First-principles data

| Crystal | Case | Method | Result |
|---|---|---|---|
| HCHO adsorbed on bare NiAl(110) | coverage 1.08 per nm², intact | vdW-DF2 | shortest bond from adsorbate C to surface Ni 1.98 Å |
| CH₃(ads) on Ni(111) | - | rev-vdW-DF2 | shortest bond from adsorbate C to surface Ni 2.09 Å; C-H bond length within the adsorbate 1.12 Å |
| CH₃C(CH₂)NC(CH₃)NC(CH₂)CH₃ on Ni-terminated δ-Ni₂Si(100), axes b < a < c | - | rev-vdW-DF2 | shortest bond from adsorbate C to surface Ni 2.06 Å; shortest bond from adsorbate N to surface Ni 1.92 Å; shortest bond from adsorbate N to surface Si 1.84 Å; longest C-C bond length within the adsorbate 1.51 Å; longest C-N bond length within the adsorbate 1.45 Å |